First-principles data

1. an extra Ni atom in borosilicate glass with four B to 15 Si, Fermi level at mid-gap: r²SCAN+rVV10 on r²SCAN geometries (remark: not checked against measurements; the glass is a bond-switching model) stable charge state q 1 e
2. Ir_i in amorphous MgAl2O4, EF = E_CBM − Eg/2: r²SCAN (remark: not checked against measurements; a learned potential made the glass) stable charge state q 1 e